First-principles data

Crystal  Space group  System  Theory  Remark  Result
antipolar orthorhombic (Pbca) Hf0.5Zr0.5O2 with Ni on 6.25% of the cation sites and compensating vacancies on 3.12% of the O sites  -  stress-free, one quasi-random Hf15Zr15Ni2O62 cell  r2SCAN+rVV10  -  effective coordination of O atoms 3.4; average length of bonds to O 2.129 Å
TaN (tantalum(III) nitride)  P-6m2  freestanding [10-10]-oriented nanowire, 0.99 nm in diameter,, 36 atoms per repeat, as Ta18N18  RPBE on rescaled r2SCAN geometries  not checked against measurements  formation energy per atom relative to the parent bulk crystal at 0 K 0.819 eV atom⁻¹; excess energy per unit nominal surface area at 0 K 2.95 J m⁻²